DFT results

BaCaMgBi2 (Cmc2_1, No. 36) was studied in Boltzmann equation in r2SCAN+rVV10, where its wave-like tunneling fraction of the lattice thermal conductivity at 300 K from the Boltzmann transport equation with r2SCAN equals 3.80 %, its highest-to-lowest directional ratio of lattice thermal conductivity κ_l at 300 K obtained by solving the BTE with r2SCAN force constants equals 1.74, its lowest principal lattice thermal conductivity at 300 K from the phonon Boltzmann equation with r2SCAN force constants equals 1.46 W/mK, its average phonon linewidth-to-frequency ratio at 300 K from the Boltzmann transport equation with r2SCAN equals 1.48 % and its direction-averaged lattice thermal conductivity κ_L at 300 K from dispersion-corrected r2SCAN equals 1.94 W/mK.
Within Boltzmann equation in r2SCAN+rVV10, Na2PdO2 (Immm, No. 71) is found to have a wave-like tunneling fraction of the lattice thermal conductivity at 300 K from the Boltzmann transport equation with r2SCAN of 0.70 %, a highest-to-lowest directional ratio of lattice thermal conductivity κ_l at 300 K obtained by solving the BTE with r2SCAN force constants of 5.35, a lowest principal lattice thermal conductivity at 300 K from the phonon Boltzmann equation with r2SCAN force constants of 8.98 W/mK, an average phonon linewidth-to-frequency ratio at 300 K from the Boltzmann transport equation with r2SCAN of 1.28 % and a directionally averaged lattice thermal conductivity κ_L at 300 K from the r2SCAN phonon BTE of 23.26 W/mK.
Within Boltzmann equation in r2SCAN, InGaAl2O6 (C2/c, No. 15) is found to have a wave-like tunneling fraction of the lattice thermal conductivity at 300 K from the Boltzmann transport equation with r2SCAN of 8.20 %, a highest-to-lowest directional ratio of lattice thermal conductivity κ_l at 300 K obtained by solving the BTE with r2SCAN force constants of 1.43, a lowest principal lattice thermal conductivity at 300 K from the phonon Boltzmann equation with r2SCAN force constants of 5.40 W/mK, an average phonon linewidth-to-frequency ratio at 300 K from the Boltzmann transport equation with r2SCAN of 2.38 %, a directionally averaged lattice thermal conductivity κ_L at 300 K from the r2SCAN phonon BTE of 6.31 W/mK and an average lattice thermal conductivity at 300 K for a grain size of 20 nm (r2SCAN) of 2.7 W/mK.
Zn2GeSiP4 (I-4, No. 82) was studied in Boltzmann equation in r2SCAN, where its wave-like tunneling fraction of the lattice thermal conductivity at 300 K from the Boltzmann transport equation with r2SCAN equals 0.00 %, its highest-to-lowest directional ratio of lattice thermal conductivity κ_l at 300 K obtained by solving the BTE with r2SCAN force constants equals 1.07, its lowest principal lattice thermal conductivity at 300 K from the phonon Boltzmann equation with r2SCAN force constants equals 29.34 W/mK, its average phonon linewidth-to-frequency ratio at 300 K from the Boltzmann transport equation with r2SCAN equals 0.70 % and its r²SCAN-calculated mean κ_ph at 300 K equals 30.7 W/mK.
Within Boltzmann equation in r2SCAN, Ca2Zr7O16 (R-3, No. 148) is found to have a wave-like tunneling fraction of the lattice thermal conductivity at 300 K from the Boltzmann transport equation with r2SCAN of 16.50 %, a highest-to-lowest directional ratio of lattice thermal conductivity κ_l at 300 K obtained by solving the BTE with r2SCAN force constants of 1.04, a minimum over directions of the r2SCAN lattice thermal conductivity (LTC) at 300 K of 4.54 W/mK, an average phonon linewidth-to-frequency ratio at 300 K from the Boltzmann transport equation with r2SCAN of 2.80 % and a directionally averaged lattice thermal conductivity κ_L at 300 K from the r2SCAN phonon BTE of 4.66 W/mK.
beta-trilithium arsenate was studied in Boltzmann equation in r2SCAN, where its wave-like tunneling fraction of the lattice thermal conductivity at 300 K from the Boltzmann transport equation with r2SCAN equals 2.33 %, its highest-to-lowest directional ratio of lattice thermal conductivity κ_l at 300 K obtained by solving the BTE with r2SCAN force constants equals 1.56, its lowest principal lattice thermal conductivity at 300 K from the phonon Boltzmann equation with r2SCAN force constants equals 12.23 W/mK, its average phonon linewidth-to-frequency ratio at 300 K from the Boltzmann transport equation with r2SCAN equals 1.10 % and its r²SCAN-calculated mean κ_ph at 300 K equals 15.6 W/mK.
ScNbNi2Sn2 (R3m, No. 160) was studied in Boltzmann equation in r2SCAN+rVV10, where its wave-like tunneling fraction of the lattice thermal conductivity at 300 K from the Boltzmann transport equation with r2SCAN equals 1.00 %, its highest-to-lowest directional ratio of lattice thermal conductivity κ_l at 300 K obtained by solving the BTE with r2SCAN force constants equals 1.17, its lowest principal lattice thermal conductivity at 300 K from the phonon Boltzmann equation with r2SCAN force constants equals 11.18 W/mK, its average phonon linewidth-to-frequency ratio at 300 K from the Boltzmann transport equation with r2SCAN equals 0.60 %, its directionally averaged lattice thermal conductivity κ_L at 300 K from the r2SCAN phonon BTE equals 12.47 W/mK and its mean phonon thermal conductivity κ_ph at 300 K and 20 nm grain size calculated using r2SCAN with van der Waals corrections equals 3.8 W/mK.
Sc2Ti2O7 (C2/m, No. 12) was studied in Boltzmann equation in r2SCAN, where its wave-like tunneling fraction of the lattice thermal conductivity at 300 K from the Boltzmann transport equation with r2SCAN equals 8.07 %, its highest-to-lowest directional ratio of lattice thermal conductivity κ_l at 300 K obtained by solving the BTE with r2SCAN force constants equals 1.21, its lowest principal lattice thermal conductivity at 300 K from the phonon Boltzmann equation with r2SCAN force constants equals 6.42 W/mK, its average phonon linewidth-to-frequency ratio at 300 K from the Boltzmann transport equation with r2SCAN equals 2.85 % and its r²SCAN-calculated mean κ_ph at 300 K equals 6.93 W/mK.
Within Boltzmann equation in r2SCAN+rVV10, BiSb (R3m) is found to have a wave-like tunneling fraction of the lattice thermal conductivity at 300 K from the Boltzmann transport equation with r2SCAN of 0.68 % and a mean relative phonon linewidth at 300 K (dispersion-corrected r2SCAN) of 1.0 %.
Within Boltzmann equation in r2SCAN+rVV10, Cu2MgSiSe4 (Pmn2_1, No. 31) is found to have a wave-like tunneling fraction of the lattice thermal conductivity at 300 K from the Boltzmann transport equation with r2SCAN of 3.67 %, a highest-to-lowest directional ratio of lattice thermal conductivity κ_l at 300 K obtained by solving the BTE with r2SCAN force constants of 1.25, a lowest principal lattice thermal conductivity at 300 K from the phonon Boltzmann equation with r2SCAN force constants of 2.99 W/mK, an average phonon linewidth-to-frequency ratio at 300 K from the Boltzmann transport equation with r2SCAN of 2.13 % and a directionally averaged lattice thermal conductivity κ_L at 300 K from the r2SCAN phonon BTE of 3.47 W/mK.
AgHg2GaS4 (I-42m, No. 121) was studied in Boltzmann equation in r2SCAN, where its wave-like tunneling fraction of the lattice thermal conductivity at 300 K from the Boltzmann transport equation with r2SCAN equals 36.11 %, its highest-to-lowest directional ratio of lattice thermal conductivity κ_l at 300 K obtained by solving the BTE with r2SCAN force constants equals 1.53, its lowest principal lattice thermal conductivity at 300 K from the phonon Boltzmann equation with r2SCAN force constants equals 0.28 W/mK, its average phonon linewidth-to-frequency ratio at 300 K from the Boltzmann transport equation with r2SCAN equals 7.97 % and its r²SCAN-calculated mean κ_ph at 300 K equals 0.40 W/mK.
YZnPO (P4/nmm, No. 129) was studied in Boltzmann equation in r2SCAN, where its wave-like tunneling fraction of the lattice thermal conductivity at 300 K from the Boltzmann transport equation with r2SCAN equals 2.00 %, its highest-to-lowest directional ratio of lattice thermal conductivity κ_l at 300 K obtained by solving the BTE with r2SCAN force constants equals 2.30, its lowest principal lattice thermal conductivity at 300 K from the phonon Boltzmann equation with r2SCAN force constants equals 4.19 W/mK, its average phonon linewidth-to-frequency ratio at 300 K from the Boltzmann transport equation with r2SCAN equals 2.00 % and its r²SCAN-calculated mean κ_ph at 300 K equals 7.8 W/mK.
BeSiSbP (Cc, No. 9) was studied in Boltzmann equation in r2SCAN, where its wave-like tunneling fraction of the lattice thermal conductivity at 300 K from the Boltzmann transport equation with r2SCAN equals 0.06 %, its highest-to-lowest directional ratio of lattice thermal conductivity κ_l at 300 K obtained by solving the BTE with r2SCAN force constants equals 1.10, its lowest principal lattice thermal conductivity at 300 K from the phonon Boltzmann equation with r2SCAN force constants equals 45.66 W/mK, its average phonon linewidth-to-frequency ratio at 300 K from the Boltzmann transport equation with r2SCAN equals 0.30 %, its directionally averaged lattice thermal conductivity κ_L at 300 K from the r2SCAN phonon BTE equals 47.56 W/mK and its average lattice thermal conductivity at 300 K for a grain size of 20 nm (r2SCAN) equals 4.32 W/mK.
Within Boltzmann equation in r2SCAN, Ag2GaBSe4 (I-4, No. 82) is found to have a wave-like tunneling fraction of the lattice thermal conductivity at 300 K from the Boltzmann transport equation with r2SCAN of 22.00 %, a highest-to-lowest directional ratio of lattice thermal conductivity κ_l at 300 K obtained by solving the BTE with r2SCAN force constants of 1.37, a lowest principal lattice thermal conductivity at 300 K from the phonon Boltzmann equation with r2SCAN force constants of 0.56 W/mK, an average phonon linewidth-to-frequency ratio at 300 K from the Boltzmann transport equation with r2SCAN of 4.90 % and a directionally averaged lattice thermal conductivity κ_L at 300 K from the r2SCAN phonon BTE of 0.69 W/mK.
dehydroxylated pyrophyllite (Al2Si4O11) was studied in Boltzmann equation in r2SCAN+rVV10, where its wave-like tunneling fraction of the lattice thermal conductivity at 300 K from the Boltzmann transport equation with r2SCAN equals 7.83 %, its average phonon linewidth-to-frequency ratio at 300 K from the Boltzmann transport equation with r2SCAN equals 2.58 %, its directionally averaged lattice thermal conductivity κ_L at 300 K from the r2SCAN phonon BTE equals 7.46 W/mK and its mean phonon thermal conductivity κ_ph at 300 K and 20 nm grain size calculated using r2SCAN with van der Waals corrections equals 4.81 W/mK.
Within Boltzmann equation in r2SCAN, Ga2SnTe (I-42d, No. 122) is found to have a wave-like tunneling fraction of the lattice thermal conductivity at 300 K from the Boltzmann transport equation with r2SCAN of 1.45 %, a highest-to-lowest directional ratio of lattice thermal conductivity κ_l at 300 K obtained by solving the BTE with r2SCAN force constants of 1.12, a lowest principal lattice thermal conductivity at 300 K from the phonon Boltzmann equation with r2SCAN force constants of 8.18 W/mK, an average phonon linewidth-to-frequency ratio at 300 K from the Boltzmann transport equation with r2SCAN of 1.14 %, a directionally averaged lattice thermal conductivity κ_L at 300 K from the r2SCAN phonon BTE of 8.85 W/mK and an average lattice thermal conductivity at 300 K for a grain size of 20 nm (r2SCAN) of 2.07 W/mK.
CaPt3O6 (Cmmm) was studied in Boltzmann equation in r2SCAN, where its wave-like tunneling fraction of the lattice thermal conductivity at 300 K from the Boltzmann transport equation with r2SCAN equals 0.38 %, its highest-to-lowest directional ratio of lattice thermal conductivity κ_l at 300 K obtained by solving the BTE with r2SCAN force constants equals 1.43, its lowest principal lattice thermal conductivity at 300 K from the phonon Boltzmann equation with r2SCAN force constants equals 36.04 W/mK, its average phonon linewidth-to-frequency ratio at 300 K from the Boltzmann transport equation with r2SCAN equals 0.57 % and its r²SCAN-calculated mean κ_ph at 300 K equals 43.5 W/mK.
Within Boltzmann equation in r2SCAN+rVV10, MgHgTeSe (R3m, No. 160) is found to have a wave-like tunneling fraction of the lattice thermal conductivity at 300 K from the Boltzmann transport equation with r2SCAN of 5.63 %, a κ_lat anisotropy (most conductive over least conductive direction) at T = 300 K in r2SCAN with a dispersion correction of 2.13, a smallest principal value of the lattice thermal conductivity tensor at 300 K from r²SCAN with van der Waals interactions of 0.91 W/mK, a mean relative phonon linewidth at 300 K (dispersion-corrected r2SCAN) of 6.9 % and a directionally averaged lattice thermal conductivity κ_L at 300 K from the r2SCAN phonon BTE of 1.59 W/mK.
Within Boltzmann equation in r2SCAN, BeZnSi2P4 (I-4, No. 82) is found to have a wave-like tunneling fraction of the lattice thermal conductivity at 300 K from the Boltzmann transport equation with r2SCAN of 0.17 %, a highest-to-lowest directional ratio of lattice thermal conductivity κ_l at 300 K obtained by solving the BTE with r2SCAN force constants of 1.08, a lowest principal lattice thermal conductivity at 300 K from the phonon Boltzmann equation with r2SCAN force constants of 37.48 W/mK, an average phonon linewidth-to-frequency ratio at 300 K from the Boltzmann transport equation with r2SCAN of 0.37 %, a directionally averaged lattice thermal conductivity κ_L at 300 K from the r2SCAN phonon BTE of 39.41 W/mK and an average lattice thermal conductivity at 300 K for a grain size of 20 nm (r2SCAN) of 4.93 W/mK.
MgBeSn2P4 (I-4, No. 82) was studied in Boltzmann equation in r2SCAN+rVV10, where its wave-like tunneling fraction of the lattice thermal conductivity at 300 K from the Boltzmann transport equation with r2SCAN equals 0.26 %, its highest-to-lowest directional ratio of lattice thermal conductivity κ_l at 300 K obtained by solving the BTE with r2SCAN force constants equals 1.05, its lowest principal lattice thermal conductivity at 300 K from the phonon Boltzmann equation with r2SCAN force constants equals 19.61 W/mK, its average phonon linewidth-to-frequency ratio at 300 K from the Boltzmann transport equation with r2SCAN equals 0.48 % and its directionally averaged lattice thermal conductivity κ_L at 300 K from the r2SCAN phonon BTE equals 20.25 W/mK.
Within Boltzmann equation in r2SCAN+rVV10, InSbTe3 (R3m, No. 160) is found to have a wave-like tunneling fraction of the lattice thermal conductivity at 300 K from the Boltzmann transport equation with r2SCAN of 18.70 %, an average phonon linewidth-to-frequency ratio at 300 K from the Boltzmann transport equation with r2SCAN of 5.66 % and a directionally averaged lattice thermal conductivity κ_L at 300 K from the r2SCAN phonon BTE of 0.75 W/mK.
Within Boltzmann equation in r2SCAN, InGa3O6 (Cm, No. 8) is found to have a wave-like tunneling fraction of the lattice thermal conductivity at 300 K from the Boltzmann transport equation with r2SCAN of 2.00 %, a highest-to-lowest directional ratio of lattice thermal conductivity κ_l at 300 K obtained by solving the BTE with r2SCAN force constants of 1.81, a lowest principal lattice thermal conductivity at 300 K from the phonon Boltzmann equation with r2SCAN force constants of 8.32 W/mK, an average phonon linewidth-to-frequency ratio at 300 K from the Boltzmann transport equation with r2SCAN of 1.60 %, a directionally averaged lattice thermal conductivity κ_L at 300 K from the r2SCAN phonon BTE of 11.29 W/mK and an average lattice thermal conductivity at 300 K for a grain size of 20 nm (r2SCAN) of 4.17 W/mK.
Within Boltzmann equation in r2SCAN, Ga3AlO6 (P-1, No. 2) is found to have a wave-like tunneling fraction of the lattice thermal conductivity at 300 K from the Boltzmann transport equation with r2SCAN of 3.00 %, a highest-to-lowest directional ratio of lattice thermal conductivity κ_l at 300 K obtained by solving the BTE with r2SCAN force constants of 1.32, a lowest principal lattice thermal conductivity at 300 K from the phonon Boltzmann equation with r2SCAN force constants of 13.27 W/mK, an average phonon linewidth-to-frequency ratio at 300 K from the Boltzmann transport equation with r2SCAN of 1.10 %, a directionally averaged lattice thermal conductivity κ_L at 300 K from the r2SCAN phonon BTE of 15.75 W/mK and an average lattice thermal conductivity at 300 K for a grain size of 20 nm (r2SCAN) of 4.45 W/mK.
Ca2AsBr (R-3m) was studied in Boltzmann equation in r2SCAN+rVV10, where its wave-like tunneling fraction of the lattice thermal conductivity at 300 K from the Boltzmann transport equation with r2SCAN equals 4.87 %, its κ_lat anisotropy (most conductive over least conductive direction) at T = 300 K in r2SCAN with a dispersion correction equals 1.47, its smallest principal value of the lattice thermal conductivity tensor at 300 K from r²SCAN with van der Waals interactions equals 1.58 W/mK, its mean relative phonon linewidth at 300 K (dispersion-corrected r2SCAN) equals 2.8 % and its directionally averaged lattice thermal conductivity κ_L at 300 K from the r2SCAN phonon BTE equals 2.07 W/mK.